With DFT (r2SCAN), we obtain for SrCa2 [P-3m1, no. 164] a nearest neighbours (Ca–Ca) of 3.93 Å and a nearest neighbours (Sr–Sr) of 4.07 Å.
With DFT (r2SCAN), we obtain for Hf3IrCu2 [P-3m1, no. 164] an interband ε2 (0.5 eV) of 80, an interband ε2 (0.75 eV) of 64, an interband ε2 (1 eV) of 36, an interband ε2 (1.25 eV) of 39, an interband ε2 (1.5 eV) of 35 and an interband ε2 (2 eV) of 16.
With DFT (r2SCAN), we obtain for Sc2Zr [C2/m, no. 12] a bulk modulus of 67 GPa.
With r2SCAN+rVV10, we obtain for SrIr [R-3m, no. 166] a mean Bader charge (Sr) of 1.02 e and a mean Bader charge (Ir) of -1.02 e.
With DFT (r2SCAN), we obtain for ZrCrAl6 [P4/mmm, no. 123] a field gradient Vzz (Zr) of -2.78 ×10²¹ V/m², a field gradient's asymmetry (Zr) of 0.00, a quadrupole coupling size (Zr) of 11.8 MHz, a highest NQR line (Zr) of 3.54 MHz, a field gradient Vzz (Cr) of -2.38 ×10²¹ V/m² and a field gradient's asymmetry (Cr) of 0.00.
With r2SCAN+U, we obtain for CsNiP3O9 [R3, no. 146] an electron density of states mass of 16 m_e, an effective density of conduction states at 300 K of 1.6e+21 per cm³, a distance to the next conduction band of its spin of 0.00 eV, a hole mass of 17 m_e, a hole density of states mass of 15 m_e and an effective density of valence states at 300 K of 1.4e+21 per cm³.
With DFT (r2SCAN), we obtain for Tl2MoO2F4 [Ama2, no. 40] a hole mass (along a) of 1.1 m_e, a hole mass (along c) of 2.4 m_e and a hole mass (along b) of 17 m_e.
Calculations on La8CoAl2 [C2/m] with DFT (r2SCAN) yield a mean Bader basin volume (La) of 29.1 Å³, a mean Bader basin volume (Co) of 25.4 Å³ and a mean Bader basin volume (Al) of 35.7 Å³.
With DFT (r2SCAN), we obtain for YCo3Zn2 [P6/mmm, no. 191] a colour CIELAB (L*) of 80, a colour CIELAB (a*) of 0.00, a colour CIELAB (b*) of 4 and a colour CIELAB (C*) of 4.
With r2SCAN+U, we obtain for Sr2MnWO6 [C2/m] an energy above hull of 0.0 meV/atom and a density of 6.53 g/cm³. As measured, Sr2MnWO6 (cubic, (NH4)3FeF6 type, Fm-3m) has a density of 6.59 g/cm³ (calculated from lattice constant).
Calculations on ordered Zr0.5Ti0.5S2 [C2/m, no. 12] with r2SCAN+rVV10 yield a bulk modulus of 40 GPa.
Calculations on TaGe2 [I4/mmm, no. 139] with DFT (r2SCAN) yield a states at Fermi level with spin-orbit coupling of 0.24 per eV per atom.
With DFT (r2SCAN), we obtain for CrMn4Ru [C2, no. 5] a net moment of 0.00 μB/atom.
With r2SCAN+U, we obtain for BaCoRuO5 [P-1, no. 2] an elastic constant (C44) of 57.9 GPa, an elastic constant (C55) of 72.0 GPa, an elastic constant (C66) of 65.4 GPa, an elastic constant (C14) of -13.1 GPa, an elastic constant (C15) of 42.5 GPa and an elastic constant (C16) of -27.6 GPa.
With r2SCAN+rVV10, we obtain for Ag3SbSe2S2 [C2, no. 5] a mean electron mass of 0.20 m_e.
Calculations on SrZnSb2 [I4/mmm, no. 139] with r2SCAN+rVV10 yield an energy of formation of -0.69 eV/atom.
Calculations on Co8RhSe8 [Fm-3m, no. 225] with DFT (r2SCAN) yield a mean Bader charge (Co) of 0.44 e, a mean Bader charge (Rh) of 0.24 e and a mean Bader charge (Se) of -0.47 e.
With DFT (r2SCAN), we obtain for ScAgAl2 [P4/mmm, no. 123] a plasma frequency of 5.80 eV, a rms Fermi velocity of 7.30 ×10⁵ m/s, a resistivity times mean free path of 11.2 ×10⁻¹⁶ Ω m², a lowest plasma frequency of 5.79 eV, a highest plasma frequency of 5.81 eV and a resistivity times mean free path along best axis of 11.0 ×10⁻¹⁶ Ω m².
With r2SCAN+U, we obtain for Sr2InMoO6 [P21/c] an electrons per atom (filled shells, In 5s) of 0.5, a band centre from the valence band top (filled shells, In 5s) of -6.99 eV, an electrons per atom (filled shells, In 5p) of 0.7, a band centre from the valence band top (filled shells, In 5p) of -4.98 eV, an electrons per atom (filled shells, Mo 4d) of 3.5 and a band centre from the valence band top (filled shells, Mo 4d) of -4.98 eV.
Calculations on ScPd [Pnma] with DFT (r2SCAN) yield an elastic constant (C44) of 34.1 GPa, an elastic constant (C55) of 34.9 GPa and an elastic constant (C66) of 46.2 GPa.
With r2SCAN+rVV10, we obtain for RbPbNbSe4 [P2_1/m, no. 11] a field gradient Vzz (Rb) of -1.18 ×10²¹ V/m², a field gradient's asymmetry (Rb) of 0.76, a quadrupole coupling size (Rb) of 3.81 MHz, a highest NQR line (Rb) of 2.08 MHz, a field gradient Vzz (Pb) of 20.9 ×10²¹ V/m² and a field gradient's asymmetry (Pb) of 0.39.
Calculations on Mg2Cu4Al3 [Cmce, no. 64] with DFT (r2SCAN) yield a permittivity at 633 nm (ε1) of -11 and a permittivity at 633 nm (ε2) of 13.
Calculations on Sc2In [P-62m] with DFT (r2SCAN) yield a net moment of 0.40 μB/atom.
Calculations on wittichenite (BiCu3S3) with r2SCAN shifted to the HSE06 gap + spin-orbit coupling yield a calculated onset above band gap of 0.22 eV, an onset of direct absorption at 10 per μm of 1.99 eV, a direct absorption at 589 nm of 13 per μm and an efficiency of an ideal solar cell 0.5 μm thick by direct absorption of 26.3 %.